VASP (PBE) run on Pd/Rh(100) system at a growth temperature of 660 K and a deposition flux of 100 monolayers/s finished: activation energy for terrace diffusion = 0.694 eV, log10 of the island density in cm⁻² = 12.46, seed-layer fraction not covered at 1 monolayers = 5.16 %, fraction of atoms that exchange places with seed atoms = 0.0 %
VASP (PBE) run on Au grown on −2%-strained Pd(100) at 380 K and a deposition rate of 0.2 ML/s finished: activation energy for terrace diffusion = 0.552 eV, step-down diffusion barrier = 0.488 eV, log10 of the island density in cm⁻² = 12.22, seed-layer fraction not covered at 1 monolayers = 1.00 %, fraction of atoms that exchange places with seed atoms = 0.0 %
PBE run on Rh-on-Rh(100) growth (substrate temperature 750 K, deposition rate 10 ML/s) finished: activation energy for terrace diffusion = 0.912 eV, step-down diffusion barrier = 1.21 eV
VASP (PBE) run on Pd-on-Pd(100) growth (substrate temperature 390 K, deposition rate 0.001 ML/s) finished: activation energy for terrace diffusion = 0.737 eV, log10 of the island density in cm⁻² = 12.18, seed-layer fraction not covered at 1 monolayers = 30.8 %, fraction of atoms that exchange places with seed atoms = 0.0 %
VASP (PBE) run on Ag grown on +2%-strained Pd(100) at 315 K and a deposition rate of 2 ML/s finished: activation energy for terrace diffusion = 0.507 eV, step-down diffusion barrier = 0.491 eV, log10 of the island density in cm⁻² = 12.94, seed-layer fraction not covered at 1 monolayers = 17.8 %, fraction of atoms that exchange places with seed atoms = 0.0 %
VASP (PBE) run on Cu deposited on +2%-strained Cu(100) at 560 K and 10 ML/s finished: activation energy for terrace diffusion = 0.575 eV, step-down diffusion barrier = 0.671 eV, log10 of the island density in cm⁻² = 12.00, seed-layer fraction not covered at 1 monolayers = 3.86 %, fraction of atoms that exchange places with seed atoms = 0.0 %
PBE run on Al on Al(100) at −2% strain, at 320 K and 2 ML/s finished: activation energy for terrace diffusion = 0.508 eV, step-down diffusion barrier = 0.563 eV
VASP (PBE) run on Ag deposited on +2%-strained Ag(100) at 425 K and 100 ML/s finished: activation energy for terrace diffusion = 0.470 eV, step-down diffusion barrier = 0.600 eV, log10 of the island density in cm⁻² = 12.46, seed-layer fraction not covered at 1 monolayers = 13.1 %, fraction of atoms that exchange places with seed atoms = 0.0 %
VASP (PBE) run on Cu/Rh(100) system at a growth temperature of 330 K and a deposition flux of 0.03 monolayers/s finished: activation energy for terrace diffusion = 0.561 eV, step-down diffusion barrier = 0.402 eV, log10 of the island density in cm⁻² = 12.68, seed-layer fraction not covered at 1 monolayers = 7.54 %, fraction of atoms that exchange places with seed atoms = 0.0 %